{"formula": "dehydroxylated α-quartz SiO₂(0001) with siloxane bridges", "case": "etch step (*O)4Si + HCl(g) → (*O)3SiCl + *OH (HCl breaking the Si-O back bond), lateral cell size: 1.44 nm²", "xc": "r2SCAN+rVV10", "remark": "not checked against measurements", "adsorption energy E_ads before reaction (negative = exothermic) [eV]": -0.22, "ΔE_rxn from isolated reactants to product [eV]": -0.54}